Calculated properties

1. Ta at the Σ3 (111)[1$\bar{1}$0] symmetric tilt grain boundary of bcc W, solute swapped for a W atom 2.9 Å from the plane of the boundary, one per 0.70 nm² of boundary area: r2SCAN (remark: this method missed its lab check) segregation energy from substitutional solution in bulk tungsten (negative when the solute is bound) 0.07 eV